First-principles data

* GaAlN2 in P3m1, (11-20) surface, 6.3 Å film: HSE06@PBE computed band gap 3.53 eV
* trigonal As6 Ga5 In1 in P31m: PBEsol computed smallest direct gap 0.190 eV
* SrHfSe6, neutral Se vacancy (4-fold site) in a sheet, 32-atom cell, from the pure elements: PET-MAD-S 1.6 (machine-learned potential) defect formation energy 0.69 eV
* cubic antiperovskite lithium oxybromide: HSE06@PBE computed widest gap near the Fermi level 5.996 eV, computed gap between filled and empty levels 5.996 eV
* rhombohedral C1 S1 Si1 Zn1 in R3m, (11$\bar{2}$0) slab, 9.9 Å thick layer: PBEsol mean distance to the nearest neighbour 1.976 Å, distance between the film's outermost nuclei 9.441 Å, shortest distance between two atoms 1.764 Å
* hcp Fe in P63/mmc, (0001) surface, 7.7 Å film: rSCAN (remark: doubtful) work function 5.30 eV [measured: Fe (α): work function 4.5 eV (polycrystal, from Richardson plot, thermionic emission)]
* monoclinic Ge2 Mo1 Si2 W1 in C2/m, (1 1 0) slab, 12.2 Å thick layer: rev-vdW-DF2 (remark: doubtful: it includes the strain energy of another functional's geometry) surface energy 1.94 J/m²
* HfNi2Si2 in I4/mmm, (100) surface, 3.8 Å film: PBE mean distance to the nearest neighbour 2.332 Å, distance between the film's outermost nuclei 2.384 Å, shortest distance between two atoms 2.240 Å
* Sc2In2Al3GaO12 in R3: SevenNet-0 (machine-learned potential) elastic constant C44 71.11 GPa, highest zone-centre vibration of the computed cell 669.0 cm⁻¹, energy of mixing from ScInAl2O6 and ScInGa2O6 in the R3 structure 2.794 meV/atom, Poisson's ratio (Hill average) 0.297, longitudinal speed of sound in a polycrystal 7.226 km/s, transverse speed of sound in a polycrystal 3.883 km/s
* trigonal S1 Se1 Zr1 in P3m1, two-dimensional structure, 1 ML: LDA (remark: doubtful) ionization potential 6.01 eV
* orthorhombic Ge3 Li1 Sr2 in Pnnm, (0 1 0) slab, 5.9 Å thick layer: PBE computed band gap 0.00 eV
* trigonal Mo3 S7 Te1 W1 in P3m1, vanadium substitutional on molybdenum (site 3 of 3), 1 out of 9: vdW-DF-C09 (remark: doubtful: it includes the strain energy of another functional's geometry) substitution energy -0.08 eV